{"compound": "MnCu3Fe6Al6", "space_group": "C2", "system": "+1% (010) biaxial strain, out-of-plane dimension fixed", "method": "PBEsol", "density of states within about 0.4 eV of the Fermi energy [states/eV per atom]": 0.972, "spin polarisation in the vicinity of the Fermi level [%]": 2.88, "maximum spin magnetic moment on a single atom [μB]": 2.120, "strain energy per atom [meV per atom]": 2.701, "mean in-plane normal stress in the tension-positive convention [GPa]": 3.777}
{"compound": "Sn8Pb", "space_group": "I4/mmm", "method": "BLYP", "remark": "doubtful", "density of states within about 0.2 eV of the Fermi energy [states/eV per atom]": 0.503}
{"compound": "CaMgTi4O10", "space_group": "Amm2", "system": "-1% uniaxial strain along [001]", "method": "r2SCAN", "remark": "doubtful", "electron effective mass m* [m0]": 1.34}
{"compound": "Mg2YTaO6", "space_group": "R3", "method": "MACE-MPA-0 (machine-learned potential)", "elastic stiffness c44 [GPa]": 74.08, "Poisson's ratio (Voigt–Reuss–Hill average)": 0.271, "longitudinal wave speed c_L in a polycrystal [km s⁻¹]": 6.468, "isotropic aggregate V_S [km s⁻¹]": 3.628, "θ_D^el [K]": 524.3}
{"compound": "ZnAuSb", "space_group": "P63mc", "method": "WC", "density of states within about 0.2 eV of the Fermi energy [states/eV per atom]": 0.383}
{"compound": "TaSe5", "space_group": "Cmcm", "method": "r2SCAN", "remark": "doubtful: it includes the strain energy of another functional's geometry", "formation energy per atom [eV per atom]": -0.43}
{"compound": "KF5", "space_group": "I41/amd", "method": "LDA", "theoretical VBM–CBM gap [eV]": 1.15}
{"compound": "Ba2SrPbS4", "space_group": "P2/m", "method": "PBEsol", "θ_D^el [K]": 255.0}
{"compound": "C2H6Hg2O6S2", "space_group": "C2/c", "system": "at a pressure of 4.5 GPa", "method": "rVV10", "electron effective mass m* [m0]": 0.65}
{"compound": "Mo3GaC2", "space_group": "P63/mmc", "method": "PET-OMAD-S (machine-learned potential)", "Hill-averaged shear modulus G_H [GPa]": 89.52, "Young's modulus E in the Hill approximation [GPa]": 235.5, "elastic stiffness c11 [GPa]": 309.3, "elastic stiffness c12 [GPa]": 146.6, "elastic stiffness c13 [GPa]": 179.7, "elastic stiffness c33 [GPa]": 282.7}
{"compound": "Pb2CaNP", "space_group": "P4/mmm", "method": "PET-OMat-S (machine-learned potential)", "formation energy per atom [eV per atom]": 0.01}
{"compound": "Cr5Ir", "space_group": "P4/mmm", "system": "-1.5% biaxial strain in the (001) plane", "method": "MACE-MPA-0 (machine-learned potential)", "volume per atom [Å³/atom]": 12.3}
{"compound": "NbAl3 (niobium trialuminide)", "space_group": "Pm-3m", "method": "MACE-MPA-0 (machine-learned potential)", "bulk modulus [GPa]": 113}
{"compound": "V4Pd", "space_group": "Fmmm", "system": "at a pressure of 12 GPa", "method": "HISS", "volume per atom [Å³/atom]": 12.7}
{"compound": "KBaP", "space_group": "F-43m", "method": "SOGGA", "remark": "doubtful", "static dielectric constant ε_0": 10.7}
{"compound": "CoRu2Sb", "space_group": "Fm-3m", "system": "under biaxial strain of +3% in the (111) plane", "method": "PBEsol", "volume per atom [Å³/atom]": 14.7}
{"compound": "BeCN2", "space_group": "I-42d", "system": "under biaxial strain of +1.5% in the (001) plane", "method": "HSE06", "theoretical smallest direct gap [eV]": 5.994, "harmonic average of the effective mass of holes over crystal directions [m0]": 1.791, "strain energy per atom [meV per atom]": 1.316, "mean in-plane normal stress in the tension-positive convention [GPa]": 1.730}
{"compound": "full-Heusler VFe2Al", "system": "+1% (001) biaxial strain, out-of-plane dimension fixed", "method": "LDA", "lowest ω_opt(Γ) (< 0 if imaginary) [cm-1]": 229.0}
{"compound": "LaLuO3", "space_group": "P3m1", "method": "r2SCAN", "bulk modulus [GPa]": 136}
{"compound": "Al2STe2", "space_group": "Imm2", "method": "HSE06", "formation energy per atom [eV per atom]": -0.74}
{"compound": "Li2AgF3", "space_group": "P-3m1", "system": "at a pressure of 3 GPa", "method": "HSE06", "lattice parameter a [angstrom]": 2.912, "c lattice constant [angstrom]": 7.997, "density [g/cm^3]": 5.054, "nearest-neighbor distance averaged over all atoms [angstrom]": 2.081, "distance from fluorine to the closest atom in its first coordination shell [angstrom]": 2.002, "maximum first-shell F–neighbour separation r_max [angstrom]": 2.024}
{"compound": "USbAsO6", "system": "two-dimensional (2D) nanosheet, strained +2% along both in-plane axes", "method": "r2SCAN", "remark": "doubtful", "E_vac − E_CBM [eV]": 4.31}
{"compound": "KZnInCl6", "space_group": "P312", "method": "PBEsol", "volume per atom [Å³/atom]": 27.3}
{"compound": "LaAlP2O6", "space_group": "R-3m", "system": "at a pressure of 10 GPa", "method": "QSGW", "remark": "doubtful: the k-points may have missed a band edge, or a crossing of bands", "theoretical VBM–CBM gap [eV]": 6.26}